Calculated properties

## monoclinic Al1 As3 Ga2 (Cc, #9)
MACE-MPA-0 (machine-learned potential) results
remark: without LO-TO splitting
maximum zone-center phonon frequency (no LO-TO splitting): 325 1/cm

## tetragonal Co1 Fe3 (P4/nmm, #129)
EAM (force field) results
remark: without LO-TO splitting
maximum zone-center phonon frequency (no LO-TO splitting): 283 1/cm

## YPt4Ge (Pmma)
PBEsol results
remark: without LO-TO splitting
maximum zone-center phonon frequency (no LO-TO splitting): 249 1/cm

## monoclinic Ga1 In3 Se2 Te2 (Pm, #6)
rVV10 results
remark: without LO-TO splitting
maximum zone-center phonon frequency (no LO-TO splitting): 228 1/cm

## tetragonal Ge2 Ir1 Ti2 (P4/mnc, #128)
PBEsol results
remark: without LO-TO splitting
maximum zone-center phonon frequency (no LO-TO splitting): 339 1/cm

## tetragonal Ag1 Pd2 Sr2 (P4/mbm, #127)
SevenNet-l3i5 (machine-learned potential) results
remark: without LO-TO splitting
maximum zone-center phonon frequency (no LO-TO splitting): 148 1/cm

## orthorhombic B4 Cr1 W3 (Imm2, #44)
PBEsol results
remark: without LO-TO splitting
maximum zone-center phonon frequency (no LO-TO splitting): 707 1/cm

## tetragonal C2 N2 Nb3 Zr1 (P4/mmm, #123)
PBEsol results
remark: without LO-TO splitting
maximum zone-center phonon frequency (no LO-TO splitting): 639 1/cm

## monoclinic Br4 K1 O1 Os1 (C2/m, #12)
rVV10 results
remark: without LO-TO splitting
maximum zone-center phonon frequency (no LO-TO splitting): 678 1/cm

## hexagonal Pt1 Sc6 Te2 (P-62m, #189)
PET-MAD-S 1.6 (machine-learned potential) results
remark: without LO-TO splitting
maximum zone-center phonon frequency (no LO-TO splitting): 254 1/cm

## orthorhombic Ag1 Au5 Sc6 (Cmmm, #65)
PBEsol results
remark: without LO-TO splitting
maximum zone-center phonon frequency (no LO-TO splitting): 257 1/cm

## trigonal Cs1 Te1 Tl1 (P3m1, #156)
PBEsol results
remark: without LO-TO splitting
maximum zone-center phonon frequency (no LO-TO splitting): 93 1/cm

## cubic In1 Mg1 Ni1 Rh1 (F-43m, #216)
PBEsol results
remark: without LO-TO splitting
maximum zone-center phonon frequency (no LO-TO splitting): 286 1/cm

## tetragonal Mo4 Nb5 W1 (P4/mmm, #123)
PBEsol results
remark: without LO-TO splitting
maximum zone-center phonon frequency (no LO-TO splitting): 259 1/cm

## tetragonal Ag1 Mg1 Rb1 Te2 (I-4m2, #119)
SOGGA results
remark: without LO-TO splitting
maximum zone-center phonon frequency (no LO-TO splitting): 259 1/cm

## tetragonal Ca1 Ga1 Ge1 Rh2 (I4mm, #107)
PBEsol results
remark: without LO-TO splitting
maximum zone-center phonon frequency (no LO-TO splitting): 272 1/cm

## monoclinic Ni1 Rh1 Y3 (P2<sub>1</sub>/m, #11)
PET-OMat-S (machine-learned potential) results
remark: without LO-TO splitting
maximum zone-center phonon frequency (no LO-TO splitting): 218 1/cm

## hexagonal Ca1 Ga1 Pt1 (P-6m2, #187)
PBEsol results
remark: without LO-TO splitting
maximum zone-center phonon frequency (no LO-TO splitting): 221 1/cm

## SrVZnF6 (P312)
PBEsol results
remark: without LO-TO splitting
maximum zone-center phonon frequency (no LO-TO splitting): 433 1/cm

## tetragonal Fe4 Ge6 Hf1 (I-42m, #121)
PET-OMat-S (machine-learned potential) results
remark: without LO-TO splitting
maximum zone-center phonon frequency (no LO-TO splitting): 372 1/cm

## trigonal Ba1 Ca1 Ga2 Pt2 (P-3m1, #164)
PBEsol results
remark: without LO-TO splitting
maximum zone-center phonon frequency (no LO-TO splitting): 221 1/cm

## V3N2 (R-3c)
PET-OMAD-S (machine-learned potential) results
remark: without LO-TO splitting
maximum zone-center phonon frequency (no LO-TO splitting): 671 1/cm

## rhombohedral Ba1 F6 V1 (R-3, #148)
PBEsol results
remark: without LO-TO splitting
maximum zone-center phonon frequency (no LO-TO splitting): 598 1/cm

## tetragonal F1 O3 Sc1 Sr2 (P4/nmm, #129)
PBEsol results
remark: without LO-TO splitting
maximum zone-center phonon frequency (no LO-TO splitting): 633 1/cm